Simulation summary

LaAlSiO₅ [C2/c]
functional: r²SCAN
volume per atom: 11.4 Å3/atom

MgV2O5 [Cmcm]
functional: HSE06
volume per atom: 12.6 Å3/atom

TiVB₂ [Pm]
functional: MACE-MPA-0 (machine-learned potential)
volume per atom: 9.8 Å3/atom

Cd₂Sn₂PAs₃ [C2]
functional: SevenNet-0 (machine-learned potential)
volume per atom: 28.5 Å3/atom